DD-r2SCAN predicts that Pd on Ti's site in rutile TiO2 (space group P42/mnm) (net spin 1 μB at charge -1 and 2 μB at charge -2) (remark: depends on the cell's size; such barriers missed their lab check, and real ones can be far lower) has an Eb (Marcus), electron capture, q = -1 of 0.02 eV.
DD-PBE0 on HSE06 geometries predicts that Bi at the La position (Bi_La) in hexagonal lanthanum sesquioxide (space group P3̄m1, #164) (charge +1, spin 1/2, about C3v symmetry, nucleus: Bi with 4 O at 2.13 to 2.14 Å, part of the defect, 2.13 Å from the atom with the most spin) (remark: this charge is never the stable one) has a site spin magnetisation (Voronoi-cell integration) of 0.192 electrons.
RPBE//rev-vdW-DF2 gives the elementary step PFO* + * → PO* + F* on Rh(100) an activation energy (Ea) relative to the adsorbed reactant state of 0.94 eV.
r2SCAN + T-matrix and Boltzmann transport predicts that Mg on Ga's site in alpha-Ga2O3 (space group R-3c) (charge +1, no free-carrier scattering, 1e20 defects/cm³) (remark: this method missed its lab check on dopants that give free carriers) has an average phonon-defect relaxation rate 1/τ at 1.5 THz, mass mismatch only of 0.096 ns⁻¹, an average phonon-defect relaxation rate 1/τ at 2 THz, mass mismatch only of 0.31 ns⁻¹, an average phonon-defect relaxation rate 1/τ at 3 THz, mass mismatch only of 1.7 ns⁻¹, an average phonon-defect relaxation rate 1/τ at 4 THz, mass mismatch only of 8.4 ns⁻¹, an average phonon-defect relaxation rate 1/τ at 6 THz, mass mismatch only of 37 ns⁻¹ and an average phonon-defect relaxation rate 1/τ at 8 THz, mass mismatch only of 48 ns⁻¹.
r2SCAN predicts that an H atom (neighbours Ga at 1.62 Å (which has 3 O), In at 2.25 Å (5 O); nearest O at 2.54 and 2.78 Å) at an O vacancy holding one H (charge +1; as H on metal; the missing O was bonded to 1 In and 2 Ga; nearest metals Ga at 1.8 Å, In at 2.2 Å, Ga at 2.5 Å, Ga at 3.4 Å and Ga at 3.8 Å) in amorphous phase of In-Ga-Zn-O with 2:3:1 cation stoichiometry (remark: such values missed their lab check, which had only other elements; a learned potential made the glass) has a ²H quadrupole coupling constant C_Q of 0.069 MHz and an EFG tensor asymmetry of 0.19.
r2SCAN predicts that La-substituted polar orthorhombic HfO₂ with La on 6.25% of cation sites and 1.56% of the O sites vacant to compensate it ((111) film at +1% biaxial strain, one quasi-random Hf30La2O63 cell, lowest unconstrained path found for polarization reversal in 32 formula units) (remark: not checked against measurements) has an activation barrier for ferroelectric switching of 55.5 meV per formula unit.
HSE06 predicts that an O atom (bonded to 3 Si at 1.77 to 1.87 Å; 0.7 Å from the defect's centre; 3.2 Å into the amorphous Si2N2O from the interface) at an N vacancy (charge +1; 2.7 Å into the amorphous Si2N2O from the interface) in a stack of Si₂N₂O/Si(001) (remark: one small model of the interface; atoms move off their sites) has an IAO atomic charge of oxygen in the electronic ground state of -0.84 e.
rev-vdW-DF2 gives solid Fe(C6H8P)(C5H5) (C6H8P has SMILES PCc1cc[cH-]c1) (molecular crystal, space group P21/c, 4 formula units per primitive cell) a ⟨Fe–C⟩ of 2.033 Å, a shortest non-bonded C...H distance between molecules of 2.62 Å, a shortest intermolecular hydrogen–hydrogen contact distance of 2.11 Å and a shortest non-bonded P...H distance between molecules of 3.07 Å.
HISS gives interstitial N (Nᵢ) in bixbyite diindium trioxide (net spin 1 μB at charge +4 and 0 μB at charge +3, in a metastable form at charge +3) (remark: the same atoms are lower as another defect; the host itself traps this carrier about as well; this method missed its lab check) a (4+/3+) thermodynamic transition level above the valence band edge of 0.90 eV and a (4+/3+) thermodynamic transition level below the conduction band edge of 2.65 eV.
r2SCAN+rVV10//rev-vdW-DF2 gives the dissociation of adsorbed CH₃CH₂OH into adsorbed CH₃CH₂O and H on the Ir(111) surface precovered with 1.9 MeCp ligands per nm² (1.61 nm² cell) (remark: not checked against measurements) an energy of reaction with all species adsorbed separately of 0.09 eV.
r2SCAN on r2SCAN+rVV10 geometries gives an N atom (in C3H8N; bonded to 2 C, and to 2 Mo of the surface) of reacted Zr(NEtMe)4 (split into C9H24N3Zr (on Mo and O) and C3H8N (on Mo)) on half-monolayer (2×1) phase of O in triply coordinated sites on Mo(110) (coverage 0.55 per nm²) (remark: other products may be lower) a Bader atomic charge q(N) in the electronic ground state of -1.19 e, a net Bader charge of the core-ionized nitrogen atom, core-hole charge included of -1.18 e and an increase in the adsorbate's Bader electron population with the core hole (an overestimate of the charge transfer) of 0.62.
rev-vdW-DF2 gives the reaction Ni(CH2CHCH2)(Cp)* → Ni(cyclo[CCHCHCHCH])(CH2CHCH2)* + H* on Ni/Si-terminated NiSi(111) precovered with 7.8 Ni per nm² (1.16 nm² cell) (remark: this method missed its lab check on clean surfaces' barriers; an adsorbed state may be short-lived) an activation energy (Ea) relative to the adsorbed reactant state of 0.75 eV.
PBEsol gives the band of the antisymmetric C-H stretch of CH3 bonded to N (mixed with the antisymmetric C-H stretch of CH3 bonded to C; the higher in wavenumber of 2 such; 2 modes per cell) at the reacting site before the step (O)2Hf(NEtMe)2* + H2O → (O)2Hf(NEtMe)(OH)* + HNEtMe (earlier: Hf(NEtMe)4 binds at O-H and loses NEtMe as HNEtMe, then the grafted group loses NEtMe as HNEtMe to another O-H) on amorphous SiO2 with 4.1 OH per nm² (1.5 nm² cell) (remark: not checked against measurements; one small patch, and a learned potential made the glass) an IR intensity per cell from the dynamic dipole normal to the surface of 2.4 km/mol.
CCSD(T)//ωB97X-D3(BJ) gives the gas-phase dissociation SiCl3(StBu) → SiCl3 + StBu (remark: not checked against measurements) a dissociation energy at 0 K of 3.78 eV.
HSE06 on r2SCAN geometries predicts that a Zn atom (bonded to 4 O at 1.90 to 1.99 Å) in amorphous phase of In-Ga-Zn-O with 1:4:1 cation stoichiometry (defect-free, quenched sample 7) (remark: such values missed their lab check; a learned potential made the glass) has a ⁶⁷Zn C_Q of -16.9 MHz.
LAK on r2SCAN geometries gives an O atom (bonded to 1 In, 1 Ga and 1 Zn; to 2 In and 1 Zn without the defect; 3.59 Å from the defect) at an O vacancy holding one H (charge -1; as H on metal; the missing O was bonded to 3 In and 1 Zn; nearest metals Zn at 2.1 Å, In at 2.3 Å, In at 2.5 Å, In at 2.5 Å and In at 2.8 Å) in low-density amorphous structure of InGaZnO₄ at 5.53 grams per cubic centimetre (remark: such values missed their lab check; a learned potential made the glass; it may ionize in a larger cell; metals trap two of the electrons, and in HSE06 such forms are almost never as stable as charge +1) a ¹⁷O C_Q of 3.29 MHz.
transition-state theory on HSE06-D3(BJ)//r2SCAN+rVV10 with a ωB97M-V cluster correction predicts that the etch step (*O)2(*SiCl)SiCl + Cl2(g) → (*O)2SiCl2 + *SiCl2 (Cl2 breaking the Si-Si dimer bond; O inserted in two of its back bonds) on Cl-Si(100) surface (2×1, 1 Cl on each dimer atom) (1.18 nm² cell) (remark: r2SCAN+rVV10 missed its lab check on barriers; a lower path may exist) has a decadic logarithm of the barrier-crossing frequency per vacant site in s⁻¹ from the gas at 1 Torr and 25 °C of -15.9, a decadic logarithm of the barrier-crossing frequency per vacant site in s⁻¹ from the gas at 1 Torr and 250 °C of -8.1, a decadic logarithm of the barrier-crossing frequency per vacant site in s⁻¹ from the gas at 1 Torr and 600 °C of -3.7, a log₁₀ of the surface reaction rate constant k (s⁻¹) from the adsorbed state at 25 °C of -9.0 and a log₁₀ of the surface reaction rate constant k (s⁻¹) from the adsorbed state at 250 °C of -0.3.
RPBE gives a Si dangling bond (backed by three Si) near the interface of Al2O3 on Si(001) (0.9 Å into the Si from interface 1, the upper (001) face of Si against Al2O3, total charge 0, reaction: Si-H + NH3 → Si-NH2 + H2) (remark: one path at one site in one model; an end point may not be fully relaxed; more than one step, with one saddle converged; the path dips below its start; not checked against measurements) a forward barrier height of 0.95 eV.
harmonic transition-state theory on optB88-vdW//rev-vdW-DF2 gives the reaction Si(CH3)3(OCH(CH2N(CH3)2)(CH3))* → Si(CH3)2(OCH(CH2N(CH3)2)(CH3))* + CH3* on Cu(111) (remark: the same calculation in rev-vdW-DF2 missed its lab check on barriers) a log10 of the forward rate coefficient in s⁻¹ at 200 °C of -8.5, a log10 of the forward rate coefficient in s⁻¹ at 300 °C of -5.1, a log10 of the forward rate coefficient in s⁻¹ at 400 °C of -2.7, a log10 of the reverse rate coefficient in s⁻¹ per surface site at 300 °C, for unit coverages of the reacting species of 0.0 and a log10 of the fraction of gas-phase collisions with the surface that lead to reaction at 300 °C of -14.1.
r2SCAN predicts that Al on Zr's site next to W on Hf's site in HfZrO4 (space group Pc) (polar orthorhombic phase, Hf and Zr in alternate (001) planes, charge +1) has a Q_Hf (Bader, single atom at r = 3.1 Å from the defect centre) of 2.66 e, a Q_Zr (Bader, single atom at r = 3.1 Å from the defect centre) of 2.68 e, a Q_O (Bader, single atom at r = 3.2 Å from the defect centre) of -1.29 e, a Q_O (Bader, single atom at r = 3.3 Å from the defect centre) of -1.39 e, a Q_O (Bader, single atom at r = 3.7 Å from the defect centre) of -1.41 e and a Q_O (Bader, single atom at r = 3.8 Å from the defect centre) of -1.23 e.
ωB97M-V/C-PCM//B3LYP-D4 gives the aqueous cleavage of the Si-O bond of SiF3-OH by water (helped by H3PO4) (3 further explicit waters, etchant at 1 mol/L, associative path) (remark: this method missed its lab check) a ΔG(TS4) vs. separated reactants (Si–O cleavage, 25 °C) of 32.3 kJ mol⁻¹ and a Gibbs energy ΔG of the post-reactive complex relative to the reactants at infinite separation (25 °C) of 10.5 kJ mol⁻¹.
DD-r2SCAN predicts that N on O's site next to Ta on Hf's site in monoclinic HfO2 (space group P21/c) (on the O site with 3 Hf neighbours at a mean 2.08 Å, net spin 0 μB at charge +2 and 1 μB at charge +1) (remark: one charge is never the lowest (negative U); a lower electronic state was found; the carrier changes its orbital on the way; one vibration describes it poorly; from an extrapolated curve; such barriers missed their lab check, and real ones can be far lower) has an Eb,n (classical, CC diagram, q = +2 before capture) of 0.05 eV.
HSE06 predicts that a complex of one oxygen vacancy and 2 hydrogen atoms near the interface of orthorhombic-phase Hf₀.₅Zr₀.₅O₂(100) on amorphous SiO₂ (0.6 Å into the amorphous SiO2 from interface 1) (remark: one site in one model; includes a wider rearrangement of the stack; the passivant doesn't stay bonded at the defect; not checked against measurements) has a passivation energy ΔE_pass relative to gas-phase H₂ (negative = exothermic), EF at midgap of orthorhombic Hf₀.₅Zr₀.₅O₂ of -0.45 eV.
ωB97X-D3(BJ) gives the gas-phase ligand exchange MgCp2 + Al(CH3)3 → Mg(CH3)Cp + Al(CH3)2Cp a change in entropy from reactants to products at 298 K and 1 bar of 17.8 J/(mol K) and a ZPE contribution to the enthalpy of reaction of -0.1 kJ mol⁻¹.